Calculated properties

crystal, symmetry, case, theory, remark, result
zinc-blende GaAs, #216, "Ga-site Ti (Ti_Ga), charge 0, 1 unpaired e⁻, defect conc. 1E20/cm³", r2SCAN + T-matrix and Boltzmann transport, this method missed its lab check; leaves out scattering by the defect's spin or reorientation, 300 K lattice thermal conductivity with phonon MFPs boundary-limited to 20 nm 6.03 W/(m·K); 300 K lattice thermal conductivity with phonon MFPs boundary-limited to 100 nm 11.9 W/(m·K); 300 K lattice thermal conductivity with phonon MFPs boundary-limited to 1000 nm 19.9 W/(m·K)
zinc-blende SiC, -, "C-site S (S_C), q = +1, 1 unpaired spin, defect density 1e20 cm⁻³, without phonon-carrier scattering", r2SCAN + T-matrix and Boltzmann transport, this method missed its lab check on dopants that give free carriers; the defect's scattering is probably a little low; leaves out scattering by the defect's spin or reorientation; may not be converged in the phonon mesh; sensitive to a small gap between the defect's levels, 300 K lattice thermal conductivity with phonon MFPs boundary-limited to 20 nm 30.4 W/(m·K); 300 K lattice thermal conductivity with phonon MFPs boundary-limited to 100 nm 70.0 W/(m·K); 300 K lattice thermal conductivity with phonon MFPs boundary-limited to 1000 nm 140 W/(m·K)
corundum (Al2O3), -, "interstitial F atom (F_i), charge state +1, free-carrier scattering neglected, defect concentration 1 × 10²⁰ cm⁻³, directionally averaged", HSE06 (partly with r2SCAN force constants) + T-matrix and Boltzmann transport, the same calculation in r2SCAN missed its lab check on dopants that give free carriers; the defect's scattering is probably a little low; may not be converged in the phonon mesh, lattice thermal conductivity κ_L at room temperature with the defect modeled as a massless force-constant perturbation 28.8 W/(m·K)
bixbyite In2O3, -, "interstitial Na atom (Na_i), charge state +1, free-carrier scattering neglected, defect concentration 1 × 10²⁰ cm⁻³", HSE06 (partly with r2SCAN force constants) + T-matrix and Boltzmann transport, the same calculation in r2SCAN missed its lab check on dopants that give free carriers; the defect's scattering is probably a little low, 300 K lattice thermal conductivity with phonon MFPs boundary-limited to 20 nm 3.49 W/(m·K); 300 K lattice thermal conductivity with phonon MFPs boundary-limited to 100 nm 5.65 W/(m·K); 300 K lattice thermal conductivity with phonon MFPs boundary-limited to 1000 nm 9.37 W/(m·K)
AlSb, #216, "interstitial Fe atom (Fe_i), defect conc. 1E20/cm³, zero charge, 2 unpaired e⁻", r2SCAN + T-matrix and Boltzmann transport, this method missed its lab check; leaves out scattering by the defect's spin or reorientation, lattice thermal conductivity κ_L at room temperature with the defect modeled as a massless force-constant perturbation 41.1 W/(m·K)
zinc-blende InP, #216, "interstitial Pt atom (Pt_i), charge state q = 0", PBEsol (partly with r2SCAN force constants) + T-matrix and Boltzmann transport, "the same calculation in r2SCAN missed its lab check; rough, as it's largely extrapolated to long waves; from a small supercell, whose images affect the defect strongly; rough, as an atom is too loosely held to be harmonic", 300 K lattice thermal conductivity at a defect density of 1E21 cm-3 3.57 W/(m·K)
corundum-type Ga2O3, -, "Ga-site Ni (Ni_Ga), orientation-averaged, defect charge -1, spin moment 2 μ_B, neglecting scattering by free electrons and holes", HSE06 (partly with r2SCAN force constants) + T-matrix and Boltzmann transport, the same calculation in r2SCAN missed its lab check on dopants that give free carriers; the defect's scattering is probably a little low; leaves out scattering by the defect's spin or reorientation, "lattice thermal conductivity at room temperature for a defect concentration of 1 × 10¹⁷ cm⁻³ 14.7 W/(m·K); k_L (300 K, defect conc. 1e18 cm⁻³) 14.7 W/(m·K); 300 K lattice thermal conductivity at a defect density of 1E19 cm-3 14.7 W/(m·K); lattice thermal conductivity (LTC) with 1 × 10^20 defects/cm^3 at room temperature 14.5 W/(m·K); 300 K lattice thermal conductivity at a defect density of 1E21 cm-3 13.0 W/(m·K)"
ZnInGaO4, #160, "Zn-site Pb (Pb_Zn), ordered approximant, 1e20 defects/cc, each with charge +2, excl. free-carrier scattering, directional avg.", HSE06 (partly with r2SCAN force constants) + T-matrix and Boltzmann transport, "the same calculation in r2SCAN missed its lab check on dopants that give free carriers; the defect's scattering is probably a little low; the real, disordered material conducts heat much less well", lattice thermal conductivity at room temperature with defect scattering from force-constant changes only 21.7 W/(m·K)